dissociation of adsorbed CH3OH into adsorbed CH3O and H on Cl-precovered Rh(111) (6.0 Cl atoms per nm²), cell cross-section 1.01 nm^2 / harmonic transition-state theory on rev-vdW-DF2 (remark: this method missed its lab check on clean surfaces' barriers) / log10 of the forward rate constant in s⁻¹ (200 °C): 3.9 / log10 of the forward rate constant in s⁻¹ (300 °C): 5.5 / log10 of the forward rate constant in s⁻¹ (400 °C): 6.6 / log10 of the backward rate constant in s⁻¹ (300 °C, per site at unit coverages): 9.1 / log10 of the reaction probability per collision from the gas (300 °C, if the layer doesn't block it): -5.1
the reaction C2H2* → CHC* + H* on Ni/Si-terminated NiSi(111) / harmonic transition-state theory on RPBE//rev-vdW-DF2 / log10 of the forward rate constant in s⁻¹ (200 °C): -6.9 / log10 of the forward rate constant in s⁻¹ (300 °C): -3.4 / log10 of the forward rate constant in s⁻¹ (400 °C): -0.9 / log10 of the backward rate constant in s⁻¹ (300 °C, per site at unit coverages): 2.8 / log10 of the reaction probability per collision from the gas (300 °C): -1.7
conversion of Ta(NH2)F3* to Ta(HF)(NH)F2* on N-terminated ε-TaN(10-11) / harmonic transition-state theory on RPBE//rev-vdW-DF2 / log10 of the forward rate constant in s⁻¹ (200 °C): -3.9 / log10 of the forward rate constant in s⁻¹ (300 °C): -0.7 / log10 of the forward rate constant in s⁻¹ (400 °C): 1.6 / log10 of the backward rate constant in s⁻¹ (300 °C): 9.1
the reaction Al(N(CH3)2)2(Cp)* → Al(N(CH3)2)2* + (Cp)* on Al-terminated θ-CuAl2(001) / harmonic transition-state theory on RPBE//rev-vdW-DF2 / log10 of the forward rate constant in s⁻¹ (200 °C): 4.6 / log10 of the forward rate constant in s⁻¹ (300 °C): 6.0 / log10 of the forward rate constant in s⁻¹ (400 °C): 7.0 / log10 of the backward rate constant in s⁻¹ (300 °C, per site at unit coverages): 3.5 / log10 of the reaction probability per collision from the gas (300 °C): -6.5
the reaction SiF4* → SiF3* + F* on Mo/Si-terminated tetragonal MoSi2(110) / harmonic transition-state theory on RPBE//rev-vdW-DF2 (remark: DFT didn't follow the whole path; the reactant is unbound in this method, so this means little) / log10 of the forward rate constant in s⁻¹ (200 °C): 3.8 / log10 of the forward rate constant in s⁻¹ (300 °C): 5.2 / log10 of the forward rate constant in s⁻¹ (400 °C): 6.2
reaction CoO(iPr-amd)* → CoO* + iPr-amd* on Co(0001), iPr-amd: N,N'-diisopropylacetamidinate / harmonic transition-state theory on r2SCAN+rVV10//rev-vdW-DF2 (remark: the same calculation in rev-vdW-DF2 missed its lab check on barriers) / log10 of the forward rate constant in s⁻¹ (200 °C): 3.1 / log10 of the forward rate constant in s⁻¹ (300 °C): 4.8 / log10 of the forward rate constant in s⁻¹ (400 °C): 6.0 / log10 of the backward rate constant in s⁻¹ (300 °C, per site at unit coverages): 9.8
the reaction CH3CH* → CH2CH* + H* on Si-terminated TiSi(210) (axes b < c < a) / harmonic transition-state theory on optB88-vdW//rev-vdW-DF2 (remark: the same calculation in rev-vdW-DF2 missed its lab check on barriers) / log10 of the forward rate constant in s⁻¹ (200 °C): 7.2 / log10 of the forward rate constant in s⁻¹ (300 °C): 8.3 / log10 of the forward rate constant in s⁻¹ (400 °C): 9.0 / log10 of the backward rate constant in s⁻¹ (300 °C, per site at unit coverages): 10.7
CH3CHC* → CH2CHC* + H* on the Si-terminated Mo3Si(110) surface / harmonic transition-state theory on rev-vdW-DF2 (remark: this method missed its lab check on barriers) / log10 of the forward rate constant in s⁻¹ (200 °C): 2.8 / log10 of the forward rate constant in s⁻¹ (300 °C): 4.6 / log10 of the forward rate constant in s⁻¹ (400 °C): 5.8 / log10 of the backward rate constant in s⁻¹ (300 °C, per site at unit coverages): 6.9
H–O bond cleavage in adsorbed OH, leaving H* and O*, on tetragonal WSi2(112) with Si termination / harmonic transition-state theory on RPBE//rev-vdW-DF2 (remark: the surface itself rearranges) / log10 of the forward rate constant in s⁻¹ (200 °C): -3.7 / log10 of the forward rate constant in s⁻¹ (300 °C): -0.9 / log10 of the forward rate constant in s⁻¹ (400 °C): 1.1 / log10 of the backward rate constant in s⁻¹ (300 °C, per site at unit coverages): -0.5
dissociation of adsorbed SiF3CH3 into adsorbed SiF2CH3 and F on Mo(110) / harmonic transition-state theory on r2SCAN+rVV10//rev-vdW-DF2 (remark: the same calculation in rev-vdW-DF2 missed its lab check on barriers; DFT didn't follow the whole path) / log10 of the forward rate constant in s⁻¹ (200 °C): 9.0 / log10 of the forward rate constant in s⁻¹ (300 °C): 9.4 / log10 of the forward rate constant in s⁻¹ (400 °C): 9.6 / log10 of the backward rate constant in s⁻¹ (300 °C, per site at unit coverages): 3.0 / log10 of the reaction probability per collision from the gas (300 °C): -2.3
Al(C2H5)3* + ScBr3* → Al(C2H5)3Br* + ScBr2* step on the (111) surface of Al3Sc with mixed Al/Sc termination / harmonic transition-state theory on optB88-vdW//rev-vdW-DF2 (remark: the same calculation in rev-vdW-DF2 missed its lab check on barriers; the saddle is only one stage's, and another may be higher; DFT didn't follow the whole path) / log10 of the forward rate constant in s⁻¹ (200 °C, per site at unit coverages): -3.9 / log10 of the forward rate constant in s⁻¹ (300 °C, per site at unit coverages): -1.2 / log10 of the forward rate constant in s⁻¹ (400 °C, per site at unit coverages): 0.7 / log10 of the backward rate constant in s⁻¹ (300 °C, per site at unit coverages): 7.4
the reaction CH* → C* + H* on Si/Ti-terminated C54-TiSi2(131) (axes a < b < c) / harmonic transition-state theory on r2SCAN+rVV10//rev-vdW-DF2 (remark: the same calculation in rev-vdW-DF2 missed its lab check on barriers) / log10 of the forward rate constant in s⁻¹ (200 °C): -4.0 / log10 of the forward rate constant in s⁻¹ (300 °C): -1.0 / log10 of the forward rate constant in s⁻¹ (400 °C): 1.1
SiH2F* -> SiHF* + H* on δ-Ni2Si(100) with Ni termination, in the b < a < c setting / harmonic transition-state theory on optB88-vdW//rev-vdW-DF2 (remark: the same calculation in rev-vdW-DF2 missed its lab check on barriers) / log10 of the forward rate constant in s⁻¹ (200 °C): 10.2 / log10 of the forward rate constant in s⁻¹ (300 °C): 10.8 / log10 of the forward rate constant in s⁻¹ (400 °C): 11.3 / log10 of the backward rate constant in s⁻¹ (300 °C, per site at unit coverages): 12.9
elementary step HCO* → CH* + O* on CH-precovered Ir(111) (5.8 CH/nm²), cell cross-section 1.03 nm^2 / harmonic transition-state theory on r2SCAN+rVV10//rev-vdW-DF2 (remark: the same calculation in rev-vdW-DF2 missed its lab check on clean surfaces' barriers; the barrier may be too high, as the path starts above the reactants' lowest state) / log10 of the forward rate constant in s⁻¹ (200 °C): -7.3 / log10 of the forward rate constant in s⁻¹ (300 °C): -3.7 / log10 of the forward rate constant in s⁻¹ (400 °C): -1.2 / log10 of the backward rate constant in s⁻¹ (300 °C, per site at unit coverages): -1.8
reaction Al(CH3CH(CH2)CH3)(EtCp)* → Al(EtCp)* + CH3CH(CH2)CH3* on Al/Ni-terminated NiAl(110) / harmonic transition-state theory on optB88-vdW//rev-vdW-DF2 (remark: the same calculation in rev-vdW-DF2 missed its lab check on barriers) / log10 of the forward rate constant in s⁻¹ (200 °C): 8.0 / log10 of the forward rate constant in s⁻¹ (300 °C): 8.7 / log10 of the forward rate constant in s⁻¹ (400 °C): 9.3 / log10 of the backward rate constant in s⁻¹ (300 °C, per site at unit coverages): 9.1
bond scission of adsorbed CHCHCHCCH that gives CHCHCH* and CHC* on the Si-terminated (111) surface of NiSi2 / harmonic transition-state theory on rev-vdW-DF2 (remark: this method missed its lab check on barriers) / log10 of the forward rate constant in s⁻¹ (200 °C): 0.6 / log10 of the forward rate constant in s⁻¹ (300 °C): 2.9 / log10 of the forward rate constant in s⁻¹ (400 °C): 4.5 / log10 of the backward rate constant in s⁻¹ (300 °C, per site at unit coverages): 8.4